First-principles data

- clean Mo(110), surface Mo atom (bonded to H and 10 Mo, and to C and Al of the adsorbate; 0.2 Å above the adsorbate-free surface's top heavy atom) beside intact adsorbed AlMe2(OiPr), coverage 0.89 × 10¹⁴ cm⁻²: r²SCAN ΔSCF on r²SCAN+rVV10 geometries (remark: its lab check passed, but had no case like this; at best metastable, as a reacted form is lower) Mo 3d5/2 BE (vs. EF, one-point calibration to experiment) 227.93 eV, binding energy offset of the molybdenum 3d5/2 photoemission peak from the substrate's own peak 0.04 eV, Mo 3d5/2 initial-state shift vs. the substrate line 0.17 eV, final-state relaxation term in BE(Mo 3d5/2) − BE(substrate Mo 3d5/2) -0.13 eV